Simulation summary

Compound  Symmetry  Case  Functional  Remark  b(⁹³Nb) in A∥ = a + 2b [MHz]
alpha-quartz silica  -  Nb$_{\mathrm{Si}}$, charge 0, spin 1/2, about C2 symmetry, nucleus: Nb with 4 O at 1.89 to 1.90 Å, part of the defect and with the most spin  DD-PBE0 on HSE06 geometries  transition-metal guests' couplings missed their lab check; the orbital term is left out, and may be large  74.9
diamond cubic Si  Fd-3m  interstitial Nb, charge 0, spin 1/2, about C3v symmetry, nucleus: Nb with 10 Si at 2.45 to 2.81 Å, part of the defect and with the most spin  PBEsol on HSE06 geometries  transition-metal guests' couplings missed their lab check; sensitive to the k-mesh; the orbital term is left out, and may be large  16.9